Simulation summary

Calculations on the aqueous cleavage of the Si-Si bond of Si(OH)<sub>3</sub>-SiH<sub>2</sub>PH<sub>2</sub> (a cluster model of phosphorus-doped silicon) by OH⁻ (3 additional explicit H₂O, etchant at 1 mol L⁻¹, associative reaction path) with r2SCAN-D4/SMD//B3LYP-D4 (remark: this method missed its lab check; in ωB97M-V/SMD it lies below a neighboring minimum, so is no barrier from that side) yield a Gibbs free energy ΔG at 25 °C of the second transition state, in which the Si–Si bond breaks, referenced to infinitely separated reactants of 17.1 kJ/mol.

With PBE0-D3(BJ)/SMD//B3LYP-D4, we obtain for aqueous Si-N scission with H<sub>2</sub>PO<sub>4</sub>⁻ as the etching species (Si(CH<sub>2</sub>SiH<sub>3</sub>)(OH)<sub>2</sub>-NHSiH<sub>3</sub> cluster for SiCN) (3 additional explicit H₂O, etchant at 1 mol L⁻¹, associative reaction path) (remark: this method missed its lab check; in ωB97M-V/SMD it lies below a neighboring minimum, so is no barrier from that side) a ΔG of TS2 vs. separated reactants (Si–N cleavage, 25 °C) of 10.4 kJ/mol.

With ωB97M-V/SMD//B3LYP-D4, we obtain for the aqueous oxidation of the Ge-Ge bond of Ge(OH)3-GeH3 (a cluster model of germanium) by H2O2 with F⁻ (3 further explicit waters, etchant at 1 mol/L, its parts already together, multistep oxidation) (remark: this method missed its lab check; probably too high, as this functional overestimates saddles with a long O-O bond) a relative free energy ΔG of transition state 2 (2 H transfers accompanying Ge–O formation and rupture of Ge–Ge and O–O) at 25 °C with the separated reactants taken as zero of 120.1 kJ/mol.

Calculations on the aqueous cleavage of the Si-B bond of SiH2(OH)-BH3⁻ (a cluster model of boron-doped silicon) by HF2⁻ with NH4⁺ (microsolvated by 3 additional H2O, c(preassociated etchant) = 1 mol/L, direct path without an adduct) with ωB97M-V/C-PCM//B3LYP-D4 (remark: this method missed its lab check; no saddle was found, so a constrained structure stands in for it) yield a Gibbs energy of the second transition state relative to the separated reactants, Si–F forms and Si–B breaks, 25 °C of 51.5 kJ/mol.

With ωB97M-V/C-PCM//B3LYP-D4, we obtain for V–O bond cleavage in VO(OH)<sub>2</sub>-OVO(OH)<sub>2</sub> (a cluster model of V<sub>2</sub>O<sub>5</sub>) by F⁻ in aqueous solution (3 extra explicit H2O, [etchant] = 1 M, incoming ligand coordinates to the metal first) (remark: this method missed its lab check; the vibrations don't confirm a saddle; includes the metal's uptake of water; the metal may hold too few waters; forms with a further bridge, which can be much lower, were left out) a ΔG of TS2 vs. separated reactants (V–O cleavage, 25 °C) of 18.8 kJ/mol.

Calculations on the Si–Cl bond-breaking reaction in water between HF and the Si(SiH<sub>3</sub>)<sub>3</sub>–Cl cluster model of halogen-etched Si (A-type (associative) path, +1 explicit H2O, 1 M etchant) with r2SCAN-D4/SMD//B3LYP-D4 (remark: this method missed its lab check; no saddle was found, so a constrained structure stands in for it; in ωB97M-V/SMD it lies below a neighboring minimum, so is no barrier from that side) yield a ΔG of TS2 vs. separated reactants (Si–Cl cleavage, 25 °C) of 44.2 kJ/mol.

Calculations on the aqueous cleavage of the Sn-O bond of Sn(OH)3-OSn(OH)2CH3 (a cluster model of a tin-oxo resist) by H2O2 (keeping its O-O bond) (3 extra explicit H2O, [etchant] = 1 M, incoming ligand coordinates to the metal first) with PBE0-D3(BJ)/SMD//B3LYP-D4 (remark: this method missed its lab check; in ωB97M-V/SMD it lies below a neighboring minimum, so is no barrier from that side; includes the metal's uptake of water; the metal may hold too few waters; forms with a further bridge, which can be much lower, were left out) yield a free energy of the hydrogen-transfer transition state TS2 with respect to the isolated reactants at 25 °C of -31.9 kJ/mol.

With r2SCAN-D4/SMD//B3LYP-D4, we obtain for the Si–Br bond-breaking reaction of SiH<sub>3</sub>-Br with HF in water (3 additional explicit H₂O, etchant at 1 mol L⁻¹, associative reaction path) (remark: this method missed its lab check; no saddle was found, so a constrained structure stands in for it) a ΔG of TS2 vs. separated reactants (Si–Br cleavage, 25 °C) of -4.6 kJ/mol.